Calculated properties

We ran r2SCAN+D3(BJ) on the V(Y)^{0} defect in a sheet of YInI6 (32-atom host supercell) and found that its E_vac − E_CBM is 5.6 eV.

When a (100)-oriented GdOCl surface (P4/nmm, no. 129) (5.8-Å-thick slab) is calculated with HSE03, the E_vac − E_CBM is 1.6 eV.

When the (100) surface of Ag2GeO3 (Cmc21) (14.5 Å film) is calculated with MS-PBEl, the E_vac − E_CBM is 5.1 eV.

We ran DFT-PBEsol on a (110)-oriented Al2SbBi surface (I-42d, no. 122) (17.7-Å-thick slab) and found that its E_vac − E_CBM is 4.1 eV.